Computed values

Calculations on the reaction Si-N + NH3 → Si-NH2 + H-N of one molecule with one Si-N bond in Hf$_{2}$Si$_{2}$O$_{5}$N$_{2}$ glass (at one 1.78 Å bond picked for a low transition state, with the attacked Si bonded to 2 O and 2 N, and the leaving N to 1 Si and 3 Hf at angles of 98°, 112° and 136° to the bond, in the product) with r²SCAN+rVV10 (remark: a learned potential made the glass; other bonds change too) yield a Bader effective charge of the Si being attacked of 3.18 e, a leaving N Bader charge of -1.68 e, a QTAIM charge of the molecule's N atom of -1.67 e and a Bader effective charge of the H atom that undergoes transfer of 0.45 e. With HSE06, we obtain for Pca21-phase HfO$_{2}$ doped with 12.5% Al and 6.25% Si (cation-site basis) and containing 3.12% compensating O vacancies (O-site basis) (stress-free, one Hf$_{26}$Al$_{4}$Si$_{2}$O$_{62}$ SQS, monodomain, 1 = long axis, 3 = polarization direction with fluorite as the nonpolar reference) (remark: not checked against measurements; the polar phase is strongly distorted) a substrate-clamped piezoelectric response d33,f along c of -4.46 pm/V. With ωB97X-D3(BJ), we obtain for gaseous Cu(NEtMe)⁻ (doublet, anion of: (ethylmethylamido)copper) an internuclear separation R(Cu–N) of 1.916 Å. With transition-state theory on r²SCAN+rVV10, we obtain for the reaction O-H* + Hf(OtBu)4 → O-Hf(OtBu)3* + tBuOH (Hf(OtBu)4 = tetrakis(tert-butoxo)hafnium) at a full inhibitor layer of ethanol (bound by EtOH + OH* → C2H5O* + H2O; 5.9 per nm²) on a-HfO$_{2}$ with an OH site density of 6.7 sites/nm² (at a gas pressure of 10 Pa, in a 1.19 nm² simulation cell) (remark: not checked against measurements; a lower path may exist; crowded by its periodic images; from a constrained structure, not a true saddle; one patch of a glass that a learned potential made; with estimated vibrations) a log10 of the prefactor of the reaction from the adsorbed state in s⁻¹ at 250 °C of 8.8 and a decadic logarithm of the rate coefficient in s⁻¹ for reaction out of the adsorbed state at 250 °C of -42.5. With RPBE//rev-vdW-DF2, we obtain for AlH(acac)(ads) on Mo(110) (acac: acetylacetonate) (remark: the same calculation in rev-vdW-DF2 missed its lab check; some starts fell apart, so it may be short-lived) a formation energy taking Al(s), CH$_{4}$(g), H$_{2}$O(g) and H$_{2}$(g) as the reference states of 4.07 eV. Calculations on the reaction O-H* + SiCl4 → O-SiCl3* + HCl (first ligand exchange) on amorphous SiO2 with 4.1 OH per nm² (1.45 nm² cell) with transition-state theory on HSE06-D3(BJ)//r²SCAN+rVV10 (remark: r2SCAN+rVV10 missed its lab check on barriers; one patch of a glass that a learned potential made) yield a log10 of the reaction rate per free site in s⁻¹ from the gas at 1 Torr and 100 °C of -7.0, a log10 of the reaction rate per free site in s⁻¹ from the gas at 1 Torr and 200 °C of -5.5, a log10 of the reaction rate per free site in s⁻¹ from the gas at 1 Torr and 300 °C of -4.5, a log10 of the reaction rate per free site in s⁻¹ from the gas at 1 Torr and 400 °C of -3.8, a log10[k(100 °C)/s⁻¹], starting from the adsorbed state of -5.8 and a log10[k(200 °C)/s⁻¹], starting from the adsorbed state of -2.3. Calculations on the reaction Si2H6(g) → SiH3* + SiH3* (dissociative adsorption; SiH3 goes to the Si adatom and SiH3 to the Si rest atom) at an adatom and the nearest rest atom (bare Si and bare Si) on unpassivated Si(111)-2×2 surface with silicon adatoms (periodic surface cell, 1.54 nm²) with rev-vdW-DF2//r²SCAN+rVV10 (remark: r2SCAN+rVV10 missed its lab check on barriers) yield a surface reaction barrier from the adsorbed reactant, E$_{act}$ of 0.52 eV, an apparent barrier referenced to separated reactants of 0.12 eV, a barrier for the reverse reaction of 2.10 eV and an overall energy barrier (largest rise from any state to a later one) of 0.52 eV. With r2SCAN, we obtain for the O$_{\mathrm{C}}$–v$_{\mathrm{Si}}$ pair in 4H-SiC [P6$_{3}$mc, No. 186] (hk configuration, C(h) and Si(k) sites, total magnetic moment 2 μ_B for q = 0 and 1 μ_B for q = -1) (remark: this method missed its lab check) an acceptor ionization energy (0/-) of 1.62 eV and a charge-state transition level (0/-) under the CBM of 0.99 eV. Calculations on the transition state of the gas-phase reaction H2O + Si(OH)3(Si(OH)3) → SiH(OH)3 + Si(OH)4 (singlet path; second reactant: a molecular model of an oxygen vacancy, which is an Si-Si bond; surface modeled: silica) with ωB97X-D3(BJ) yield an absolute value of the imaginary frequency of 305 cm⁻¹ and a total Hirshfeld charge of the reactant 1 fragment of 0.25 e. With optB88-vdW//rev-vdW-DF2, we obtain for Si(CH$_{3}$)(N(C(CH$_{3}$)(NCH$_{3}$))(CH$_{3}$))/Ru(0001) (remark: the same calculation in rev-vdW-DF2 missed its lab check) a formation energy relative to CH$_{4}$(g), NH$_{3}$(g), SiH$_{4}$(g) and H$_{2}$(g) of 1.24 eV. With rev-vdW-DF2, we obtain for atomic C adsorbed on Al/Ni-terminated NiAl(110) precovered with 8.5 CO per nm² (0.94 nm² cell) (remark: the surface itself rearranges) a total net Bader charge summed over the adsorbate atoms of -2.09 e, a ΔΦ$_{ads}$ of -0.02 eV and a highest harmonic vibrational frequency of the adsorbate of 617 cm⁻¹. With PBE0-D3(BJ)//ωB97X-D3(BJ), we obtain for the bimolecular gas-phase exchange NbI$_{5}$ + AlH$_{3}$ → NbHI$_{4}$ + AlH$_{2}$I (remark: not checked against measurements) a molar reaction enthalpy Δ$_{r}$H at T = 298 K of -68.8 kJ/mol. With DD-PBE0, we obtain for interstitial O in amorphous In-Ga-Zn oxide (In:Ga:Zn = 5:1:3) (at a site where it rests at charge 0 as a peroxide ion, with O bonded to Zn at 1.97 Å, In at 2.35 Å, and O bonded to In at 2.11 Å, In at 2.16 Å, Fermi level at the conduction band minimum, against ½O2) (remark: a learned potential made the glass; not checked against measurements, and a related check on crystals missed; one site in one model) a formation energy of the defect in the 0 charge state of 1.19 eV and a formation energy of the defect in the -2 charge state of -0.56 eV. Calculations on the ionizing electron–V(NH$_{2}$)$_{2}$ collision producing V(NH$_{2}$) + NH$_{2}$⁺ + 2e in the gas phase with CCSD(T)//ωB97X-D3(BJ) (remark: not checked against measurements) yield an E$_{th}$ (thermochemical, 0 K) of 15.03 eV. With HSE06 ΔSCF, we obtain for a Hf atom (bonded to 5 O at 1.98 to 2.25 Å; 2.3 Å from the defect's centre; 2.0 Å into the amorphous HfO2 from the interface) at an O vacancy (charge +2; 3.1 Å into the amorphous HfO2 from the interface) in a stack of a-HfO$_{2}$ on a-Al$_{2}$O$_{3}$ (remark: atoms' shifts narrowly missed their lab check; one small model of the interface; the frozen core made Hf's shifts 21% too large in test molecules) a Hf 4f core-level shift relative to the same atom in the defect-free structure of 1.29 eV. Calculations on Ba-substituted polar orthorhombic HfO$_{2}$ with Ba on 3.12% of cation sites and 1.56% of the O sites vacant to compensate it (ε$_{biax}$ = +1%, (111) film, one Hf$_{31}$BaO$_{63}$ SQS, monodomain, axes: 1 long, 3 along P (P = 0 in fluorite)) with PBEsol (remark: not checked against measurements) yield a piezoelectric coefficient e$_{33}$ of -1.30 C/m2, a piezoelectric coefficient e$_{31}$ of -1.87 C/m2, a piezoelectric coefficient e$_{32}$ of -1.59 C/m2, a piezoelectric coefficient e$_{15}$ of -0.34 C/m2 and a piezoelectric coefficient e$_{24}$ of 0.56 C/m2. Calculations on adsorbed OSiO on Co/Si-terminated CoSi(100) with optB88-vdW//rev-vdW-DF2 (remark: the same calculation in rev-vdW-DF2 missed its lab check) yield an E$_{form}$ (ref. H$_{2}$O(g), SiH$_{4}$(g), H$_{2}$(g)) of -2.30 eV. With rev-vdW-DF2 on r²SCAN+rVV10 geometries, we obtain for the reaction Si-O + HBr → Si-Br + H-O of one molecule with one Si-O bond in Si$_{2}$N$_{2}$O glass (for one representative 1.64 Å Si–O bond, attacked Si coordinated by 1 O and 3 N, leaving O by 2 Si, Si–O–Si angle 126°) (remark: barely checked against measurements; a learned potential made the glass; probably about 0.2 eV too low, to judge by coupled cluster on molecules; the highest of 2 saddles) a TS energy (relative to the isolated molecule and bare glass) of 2.98 eV and a transition-state energy above the molecule's lowest state beside the bond of 2.68 eV. Calculations on surface decomposition of SiI$_{3}$OH* to SiI$_{2}$OH* + I* on the Si termination of Mo$_{3}$Si(110) with harmonic transition-state theory on RPBE//rev-vdW-DF2 (remark: the barrier may be too low, as DFT didn't follow the whole path) yield a decadic logarithm of the forward rate coefficient in s⁻¹ at 200 °C of 9.0, a decadic logarithm of the forward rate coefficient in s⁻¹ at 300 °C of 9.7, a decadic logarithm of the forward rate coefficient in s⁻¹ at 400 °C of 10.1, a base-10 logarithm of the per-site reverse rate constant in s⁻¹ at 300 °C and unit coverages of 3.4 and a log10 of the reaction probability per gas-surface collision at 300 °C of -2.4. Calculations on gaseous SbCl2I⁺ (doublet, cation of: dichloroiodoantimony) with ωB97X-D3(BJ) yield a center-to-ligand d$_{min}$(Sb–Cl) of 2.266 Å, a maximum centre-to-ligand Sb–Cl distance of 2.350 Å, an internuclear separation R(Sb–I) of 2.769 Å, a chlorine–antimony–chlorine angle of 98 °, a θ$_{min}$(Cl–Sb–I) of 71 ° and a widest angle at antimony between Sb–Cl and Sb–I bonds of 97 °. With r2SCAN, we obtain for wurtzite AlN doped with 25% La on the cation sites (stress-free, Al$_{36}$La$_{12}$N$_{48}$ SQS supercell, one configuration, monodomain) (remark: the same calculation in r2SCAN+rVV10 missed its lab check) a d$_{33}$ of 6.5 pm/V, a d$_{31}$ of -3.6 pm/V, a d$_{15}$ of -8.7 pm/V and a substrate-clamped piezoelectric response d33,f along c of 3.89 pm/V. Calculations on He trapped at a vacancy in Ir [Fm-3m] (He next to 12 Ir, including the vacancy's formation, He taken from He gas) with RPBE on rescaled r²SCAN geometries (remark: not checked against measurements) yield a dissolution energy neglecting zero-point vibrations of 3.17 eV and a heat of solution with the ZPE correction calculated in r2SCAN of 3.27 eV. Calculations on an Ir$_{\mathrm{Zr}}$ center in m-ZrO$_{2}$ (most stable configuration of each charge state) with HSE06 (remark: not checked against measurements) yield a lowest principal value of the elastic dipole tensor for q = -1, E$_{F}$ = E$_{VBM}$ (positive = expansive) of -7.5 eV, an elastic dipole tensor, middle principal component, q = -1, E$_{F}$ at VBM, positive if the defect expands the lattice of -1.3 eV and a P$_{max}$(q = -1, E$_{F}$ = E$_{VBM}$), largest eigenvalue of the elastic dipole tensor (positive = expansion) of 5.4 eV. Calculations on an O atom (bonded to 1 In and 3 Zn; 3.41 Å from the defect) at an O vacancy (charge +2; the missing O was bonded to 2 In and 2 Zn; nearest metals Zn at 2.3 Å, In at 2.5 Å, In at 2.7 Å, Zn at 3.1 Å and Zn at 3.2 Å) in amorphous In-Zn oxide (In:Zn = 1:1) with r2SCAN (remark: not checked against measurements; a learned potential made the glass; without the cell's charged background, about 0.2 eV higher per unit of positive charge; with the core hole its sign may differ) yield an O 1s binding energy shift in the initial-state approximation, relative to the O mean in the pristine film of 0.08 eV and a defect-induced initial-state shift in the O 1s binding energy of the same atom of -0.18 eV. With r2SCAN, we obtain for a H$_{\mathrm{i}}$ center in AlSc [Pm$\bar{3}$m, No. 221] (lowest-energy site, H coordinated by 2 Al and 4 Sc) (remark: rough, from a coarse k-mesh) a trace of the relaxation volume tensor of 0.8 Å³. Calculations on gaseous GeH2(vinyl) (name: dihydrido(vinyl)germanium) with ωB97M-V//ωB97X-D3(BJ) yield a cation energy change on optimisation from the neutral molecule's geometry of -0.78 eV and an anion energy change on optimisation from the neutral molecule's geometry of -0.58 eV. Calculations on an O atom (neighbours In at 2.10 Å (which has 6 O), In at 2.11 Å (6 O), In at 2.17 Å (6 O), Zn at 2.34 Å (5 O)) in amorphous In-Ga-Zn oxide (In:Ga:Zn = 4:2:3) (defect-free, quenched sample 2, 1 eV broadening, energy scale calibrated to ZnO's measured peak) with r²SCAN with half a core hole (remark: such values missed their lab check; a learned potential made the glass) yield an oxygen K-edge XAS onset (0.25 Mb cross-section threshold) of 531.26 eV, a center of gravity of the O K-edge absorption from 528 to 548 eV of 538.45 eV, an energy of the 1st of 3 peaks in the oxygen K-edge X-ray absorption spectrum of 533.3 eV, an energy position of oxygen K-edge XANES peak 2 of 3 of 540.2 eV and an O K-edge absorption peak energy (3rd of 3 peaks) of 547.1 eV. Calculations on the intermediate in the aqueous cleavage of the Si-Cl bond of SiCl2(OH)-Cl by HF2⁻ (3 further explicit waters, etchant at 1 mol/L, associative path; at this point: adduct) with ωB97M-V/SMD//B3LYP-D4 yield a Si-Cl Wiberg bond order (bond to the leaving group) of 0.54, an intrinsic atomic orbital (IAO) charge on the Si center of 1.53 e, an IAO-derived partial atomic charge on the Cl being displaced of -0.54 e and a Wiberg bond index of the newly formed Si–F bond of 0.59. Calculations on AlH$_{2}$* → AlH* + H* on Rh(111) with RPBE//rev-vdW-DF2 (remark: this method puts whole depositions too far uphill; a bond is so stretched that an adsorbate may be little more than its pieces) yield a Δ$_{r}$E for separately adsorbed species of -0.03 eV. With CCSD(T)//ωB97X-D3(BJ), we obtain for I atom loss from gaseous HfI$_{2}$ to form HfI (remark: not checked against measurements; includes a large, rough spin-orbit shift) a bond dissociation energy at 0 K of 3.69 eV. Calculations on P_Se in free-standing monolayer GaSe with r²SCAN+rVV10 yield a lowest-energy charge state for a mid-gap Fermi level of -1 e. Calculations on an isolated pair of neutral V and As atoms (lowest electronic state found, positive if the As end is positive) with scalar-relativistic r²SCAN yield an electric dipole moment μ(r = 0.25 Å) of 1.92 D, an electric dipole moment μ(r = 0.3 Å) of -0.18 D, an electric dipole moment μ(r = 0.35 Å) of -0.76 D, an electric dipole moment μ(r = 0.4 Å) of -2.79 D, an electric dipole moment μ(r = 0.45 Å) of -3.87 D and an electric dipole moment μ(r = 0.5 Å) of -4.31 D.